First-principles data

| Compound | Symmetry | Functional | Result |
|---|---|---|---|
| K₃Li₂RuF₉ | P3̄m1, No. 164 | r2SCAN | Li–F nearest-neighbor distance 1.84 Å; Ru–F nearest-neighbor distance 1.92 Å; K–F nearest-neighbor distance 2.68 Å |
| C₂₄H₂₀I₈N₂ | P1̄, No. 2 | r2SCAN+rVV10 | C–H nearest-neighbor distance 1.08 Å; C–N nearest-neighbor distance 1.35 Å; C–C nearest-neighbor distance 1.37 Å; C–I nearest-neighbor distance 2.11 Å; I–I nearest-neighbor distance 2.91 Å |
| WPd₂Ag | P4/mmm, No. 123 | r2SCAN | W–Pd nearest-neighbor distance 2.73 Å; Ag–Ag nearest-neighbor distance 2.79 Å |
| Ni₄PdPt₃ | P4/mmm, No. 123 | r2SCAN | Ni–Pt nearest-neighbor distance 2.57 Å; Ni–Pd nearest-neighbor distance 2.59 Å |
| SrPdCuAs₂ | I4̄m2, No. 119 | r2SCAN | Cu–As nearest-neighbor distance 2.53 Å; Pd–As nearest-neighbor distance 2.53 Å; Sr–As nearest-neighbor distance 3.30 Å |
| Cs3NiF7 | P4/mbm | r2SCAN+U | Ni–F nearest-neighbor distance 1.78 Å; Cs–F nearest-neighbor distance 2.99 Å |
| YMgPdPt | F4̄3m, No. 216 | r2SCAN | Mg–Pd nearest-neighbor distance 2.90 Å; Y–Pd nearest-neighbor distance 2.90 Å; Y–Pt nearest-neighbor distance 2.90 Å |
| YCu₃P₂ | C2/m, No. 12 | r2SCAN | Cu–P nearest-neighbor distance 2.24 Å; Y–P nearest-neighbor distance 2.81 Å |
| Bi2AmO4I | P4/mmm | r2SCAN | Bi–O nearest-neighbor distance 2.25 Å; Am–O nearest-neighbor distance 2.46 Å; Bi–I nearest-neighbor distance 3.66 Å |
| Hf₃Zr₂Sn₂ | C2/m, No. 12 | r2SCAN | Hf–Hf nearest-neighbor distance 3.01 Å; Hf–Sn nearest-neighbor distance 3.02 Å; Hf–Zr nearest-neighbor distance 3.09 Å |
| TiNiRuGa | F4̄3m, No. 216 | r2SCAN | Ni–Ga nearest-neighbor distance 2.58 Å; Ti–Ni nearest-neighbor distance 2.58 Å; Ti–Ru nearest-neighbor distance 2.58 Å |
| Rb₂Sc₂UTe₆ | C2/m, No. 12 | r2SCAN+rVV10 | Sc–Te nearest-neighbor distance 2.94 Å; U–Te nearest-neighbor distance 3.05 Å; Rb–Te nearest-neighbor distance 3.60 Å |
| C₂₂H₁₅ClN₂ | P1̄, No. 2 | r2SCAN+rVV10 | C–H nearest-neighbor distance 1.08 Å; C–N nearest-neighbor distance 1.16 Å; C–C nearest-neighbor distance 1.36 Å; C–Cl nearest-neighbor distance 1.74 Å |
| ScRuPdAl | F4̄3m, No. 216 | r2SCAN | Ru–Al nearest-neighbor distance 2.70 Å; Sc–Pd nearest-neighbor distance 2.70 Å; Sc–Ru nearest-neighbor distance 2.70 Å |
| C13H17Cl2NO | P21 | r2SCAN+rVV10 | H–N nearest-neighbor distance 1.04 Å; C–H nearest-neighbor distance 1.08 Å; C–O nearest-neighbor distance 1.21 Å; C–C nearest-neighbor distance 1.39 Å; C–N nearest-neighbor distance 1.48 Å; C–Cl nearest-neighbor distance 1.74 Å |
| Ca3LaMn4O12 | Pm | r2SCAN+U | Mn–O nearest-neighbor distance 1.89 Å; Ca–O nearest-neighbor distance 2.33 Å; La–O nearest-neighbor distance 2.41 Å |
| Ni₈Si₂As | C2/m, No. 12 | r2SCAN | Ni–Si nearest-neighbor distance 2.24 Å; Ni–As nearest-neighbor distance 2.34 Å |
| ScHfRuZn | P4mm, No. 99 | r2SCAN | Hf–Ru nearest-neighbor distance 2.74 Å; Sc–Ru nearest-neighbor distance 2.84 Å; Sc–Zn nearest-neighbor distance 2.87 Å |
| TmB₂C₂ | P4/mbm, No. 127 | r2SCAN | B–C nearest-neighbor distance 1.51 Å; Tm–C nearest-neighbor distance 2.64 Å |
| GdYP₂ | R3̄m, No. 166 | r2SCAN | Y–P nearest-neighbor distance 2.85 Å; Gd–P nearest-neighbor distance 2.86 Å |
| Hf₂CuZn₆ | P3̄m1, No. 164 | r2SCAN | Cu–Zn nearest-neighbor distance 2.44 Å; Hf–Zn nearest-neighbor distance 2.90 Å |
| BaFeP₂O₇ | P2₁/c, No. 14 | r2SCAN+U | P–O nearest-neighbor distance 1.51 Å; Fe–O nearest-neighbor distance 2.00 Å; Ba–O nearest-neighbor distance 2.65 Å |
| GdIG (Gd₃Fe₅O₁₂) | - | r2SCAN+U | Fe–O nearest-neighbor distance 1.87 Å; Gd–O nearest-neighbor distance 2.38 Å |
| C₂H₄N₄ | Cc, No. 9 | r2SCAN+rVV10 | H–N nearest-neighbor distance 1.05 Å; C–H nearest-neighbor distance 1.09 Å; N–N nearest-neighbor distance 1.29 Å; C–N nearest-neighbor distance 1.33 Å |
| C6H8GdNO9S | P-1 | r2SCAN+rVV10 | Gd–O nearest-neighbor distance 2.34 Å |
| Cs₆AgCl₅ | C2/m, No. 12 | r2SCAN+rVV10 | Cs–Cl nearest-neighbor distance 3.39 Å; Cs–Ag nearest-neighbor distance 3.61 Å |
| UCo₄B | P6/mmm, No. 191 | r2SCAN | Co–B nearest-neighbor distance 2.02 Å; Co–Co nearest-neighbor distance 2.44 Å; U–B nearest-neighbor distance 2.84 Å; U–Co nearest-neighbor distance 2.84 Å |
| C₈H₈O₅ | P1̄, No. 2 | r2SCAN+rVV10 | H–O nearest-neighbor distance 1.01 Å; C–H nearest-neighbor distance 1.08 Å; C–O nearest-neighbor distance 1.22 Å; C–C nearest-neighbor distance 1.36 Å |
| Ba₈Pd₂In₃ | C2/m, No. 12 | r2SCAN | In–In nearest-neighbor distance 3.07 Å; Ba–Pd nearest-neighbor distance 3.14 Å; Ba–In nearest-neighbor distance 3.47 Å |
| Mg₈PdIn₂ | I4/mmm, No. 139 | r2SCAN | Mg–Pd nearest-neighbor distance 2.71 Å; Mg–Mg nearest-neighbor distance 2.89 Å; Mg–In nearest-neighbor distance 3.06 Å |
| C₂₂H₂₆O₄ | P1̄, No. 2 | r2SCAN+rVV10 | C–H nearest-neighbor distance 1.08 Å; C–O nearest-neighbor distance 1.21 Å; C–C nearest-neighbor distance 1.35 Å |
| K5BrO6 | C2/m | r2SCAN | Br–O nearest-neighbor distance 1.82 Å; K–O nearest-neighbor distance 2.60 Å |